First-principles data

compound & symmetry & method & B$_{0}$ [GPa] \\
\hline
tetragonal MgZn$_{4}$ & I4/m & MACE-MPA-0 (machine-learned potential) & 54 \\
tetragonal SrPdP & I4$_{1}$md & DFT (PBEsol) & 86 \\
RbLiCaSe2 & I-4m2, tetragonal & PET-OMAD-S (machine-learned potential) & 16 \\
SrSnBr6 & Fm-3m & SevenNet-0 (machine-learned potential) & 15 \\
orthorhombic Hg$_{4}$ZnSe$_{2}$Te$_{3}$ & Imm2 & Stillinger-Weber (force field) & 48 \\
monoclinic Sr$_{2}$P$_{2}$O$_{7}$ & C2/m & DFT (PBEsol) & 82 \\
rhombohedral BaSr$_{2}$Ca$_{3}$As$_{6}$ & R32 & PET-MAD-S 1.6+D3(BJ) (machine-learned potential) & 44 \\
tetragonal BaAl$_{2}$S$_{4}$ & I422 & r2SCAN meta-GGA & 36 \\